Computed values

| formula | system | functional | remark | result |
|---|---|---|---|---|
| H interstitial in amorphous In-Si-O (In:Si = 14:1) | local coordination 2 In, mean of 4 sites | HSE06 | a learned potential made the glass; not checked against measurements; in r2SCAN it would probably ionise first at some sites | minimum single-hop migration barrier of H among metal sites, q = -1 0.87 eV |
| V_O in a-In-Ga-Zn-O (In:Ga:Zn = 1:3:6) | average over 10 sites, each O site surrounded by 1 Ga + 3 Zn | HSE06 | a learned potential made the glass; not checked against measurements | lowest single-hop vacancy migration barrier, charge +2 0.76 eV |
| F interstitial defect in amorphous InGaZnO₄ | mean over 4 sites with 2 In around the defect's anion | HSE06 | a learned potential made the glass; not checked against measurements; a lower hop is often missed; one hop doesn't show how mobile it is | lowest E_m for one F hop, q = -1 1.08 eV |
| interstitial chlorine in amorphous indium gallium zinc oxide (In:Ga:Zn = 1:1:2) | average over sites | HSE06 (relaxed in HSE06) | a learned potential made the glass; not checked against measurements; a lower hop is often missed; one hop doesn't show how mobile it is | lowest E_m for one Cl hop, q = -1 1.52 eV |
| V_O defect in amorphous Ga-Zn oxide, Ga/Zn = 5/1 | average over 6 sites, each O site surrounded by 2 Ga + 1 Zn | HSE06 | a learned potential made the glass; not checked against measurements | lowest single-hop vacancy migration barrier, charge +2 0.77 eV |
| an O vacancy in amorphous In-Zn oxide (In:Zn = 1:1) | mean over 5 sites with 3 In + 1 Zn around the O site | HSE06 | a learned potential made the glass; not checked against measurements | lowest single-hop vacancy migration barrier, charge +2 0.56 eV |
| H-occupied O vacancy in amorphous In-Y oxide with In:Y = 5:1 | average over sites | r2SCAN | a learned potential made the glass; not checked against measurements; in r2SCAN it would probably ionise first at some sites | ΔE‡ of the lowest-barrier hop from H on metal to hydroxyl, defect charge +1 1.16 eV; minimum single-hop migration barrier of H among metal sites, q = +1 1.35 eV |
| F on O's site in amorphous Ga-Zn oxide (Ga:Zn = 1:2) | mean over sites | DD-PBE0 | a learned potential made the glass; not checked against measurements; a lower hop is often missed; one hop doesn't show how mobile it is; the sites that gave a value needn't be typical | lowest E_m for one F hop, q = +1 1.77 eV |
| H-occupied O vacancy in amorphous In-Mg oxide with In:Mg = 5:1 | average over sites | HSE06 | a learned potential made the glass; not checked against measurements | ΔE‡ of the lowest-barrier hop from H on metal to hydroxyl, defect charge +1 1.12 eV |
| V_O in a-In-Sn-Zn-O (In:Sn:Zn = 3:1:2) | average over 3 sites, each O site surrounded by 3 In + 1 Zn | HSE06 | a learned potential made the glass; not checked against measurements | lowest single-hop vacancy migration barrier, charge +2 0.65 eV |
| O interstitial defect in amorphous Ga₂O₃ | average over sites | DD-PBE0 | a learned potential made the glass; not checked against measurements; it may sooner change its charge at most sites; a lower hop is often missed | lowest single-hop barrier (charge 0, the O-O bond passes to another pair of O) 1.61 eV |